DFT (PBEsol) run on rhombohedral KScTe2 (No. 166), at the lattice parameters of RbScTe2 finished: elastic tensor component C33 = 47.00 GPa, elastic tensor component C44 = 15.33 GPa, Voigt-Reuss-Hill Poisson ratio ν_VRH = 0.230, aggregate compressional wave velocity VP = 3.367 km/s, transverse acoustic velocity vT in polycrystalline form = 1.993 km/s, Debye temperature from elastic constants = 205.3 K
DFT (r2SCAN) run on hexagonal Pt5Ag (No. 189) finished: elastic tensor component C33 = 323.2 GPa, elastic tensor component C44 = 33.67 GPa, Voigt-Reuss-Hill Poisson ratio ν_VRH = 0.399, aggregate compressional wave velocity VP = 3.867 km/s, transverse acoustic velocity vT in polycrystalline form = 1.587 km/s, Debye temperature from elastic constants = 213.8 K
DFT (PBEsol) run on trigonal CsCaSbCl6 (No. 149) finished: elastic tensor component C33 = 12.55 GPa, elastic tensor component C44 = 6.03 GPa, median energy of optical excitations = 7.128 eV, Voigt-Reuss-Hill Poisson ratio ν_VRH = 0.352, aggregate compressional wave velocity VP = 2.702 km/s, transverse acoustic velocity vT in polycrystalline form = 1.289 km/s
DFT (PBEsol) run on Cs2TiClBr5 (I4mm), on the lattice of Cs2HfClBr5 finished: elastic tensor component C33 = 13.53 GPa, elastic tensor component C44 = 5.95 GPa, Voigt-Reuss-Hill Poisson ratio ν_VRH = 0.249, aggregate compressional wave velocity VP = 1.901 km/s, transverse acoustic velocity vT in polycrystalline form = 1.099 km/s, Debye temperature from elastic constants = 111.7 K
DFT (r2SCAN) run on tetragonal ordered GaAs0.75Sb0.25 (No. 115) finished: elastic tensor component C33 = 107.0 GPa, elastic tensor component C44 = 53.55 GPa, Voigt-Reuss-Hill Poisson ratio ν_VRH = 0.235, Vickers hardness predicted by an empirical model = 6.466 GPa, aggregate compressional wave velocity VP = 4.800 km/s, transverse acoustic velocity vT in polycrystalline form = 2.826 km/s
DFT-LDA run on trigonal MgHfN2 (No. 156) finished: elastic tensor component C33 = 381.1 GPa, elastic tensor component C44 = 26.74 GPa, Voigt-Reuss-Hill Poisson ratio ν_VRH = 0.337, aggregate compressional wave velocity VP = 5.958 km/s, transverse acoustic velocity vT in polycrystalline form = 2.957 km/s, Debye temperature from elastic constants = 431.6 K
DFT (r2SCAN) run on rhombohedral HgInPS (No. 160) finished: elastic tensor component C33 = 117.0 GPa, elastic tensor component C44 = 22.45 GPa, Voigt-Reuss-Hill Poisson ratio ν_VRH = 0.321, aggregate compressional wave velocity VP = 3.979 km/s, transverse acoustic velocity vT in polycrystalline form = 2.045 km/s, Debye temperature from elastic constants = 230.5 K
DFT (PBEsol) run on tetragonal ScPt6Cd (No. 123) finished: elastic tensor component C33 = 307.0 GPa, elastic tensor component C44 = 109.4 GPa, Voigt-Reuss-Hill Poisson ratio ν_VRH = 0.327, aggregate compressional wave velocity VP = 4.400 km/s, transverse acoustic velocity vT in polycrystalline form = 2.232 km/s, Debye temperature from elastic constants = 298.3 K
DFT (r2SCAN) run on TiTa4Re5 (P4/mmm), on the lattice of TiTa4Mn5 finished: elastic tensor component C33 = 789.4 GPa, elastic tensor component C44 = 196.2 GPa, Voigt-Reuss-Hill Poisson ratio ν_VRH = 0.311, aggregate compressional wave velocity VP = 6.113 km/s, transverse acoustic velocity vT in polycrystalline form = 3.198 km/s, Debye temperature from elastic constants = 443.0 K
hybrid DFT (HSE06) run on tetragonal Cu5PdNi2 (No. 139) finished: elastic tensor component C33 = 186.1 GPa, elastic tensor component C44 = 92.61 GPa, Voigt-Reuss-Hill Poisson ratio ν_VRH = 0.340, aggregate compressional wave velocity VP = 4.897 km/s, transverse acoustic velocity vT in polycrystalline form = 2.409 km/s, Debye temperature from elastic constants = 352.2 K
AM05 run on tetragonal K5PtAgO2 (No. 123) finished: elastic tensor component C33 = 73.91 GPa, elastic tensor component C44 = 7.50 GPa, Voigt-Reuss-Hill Poisson ratio ν_VRH = 0.286, aggregate compressional wave velocity VP = 3.499 km/s, transverse acoustic velocity vT in polycrystalline form = 1.917 km/s, Debye temperature from elastic constants = 208.5 K
DFT (r2SCAN) run on tetragonal CaAgBi2 (No. 129) finished: elastic tensor component C33 = 53.08 GPa, elastic tensor component C44 = 11.08 GPa, Voigt-Reuss-Hill Poisson ratio ν_VRH = 0.345, aggregate compressional wave velocity VP = 2.762 km/s, transverse acoustic velocity vT in polycrystalline form = 1.342 km/s, Debye temperature from elastic constants = 149.0 K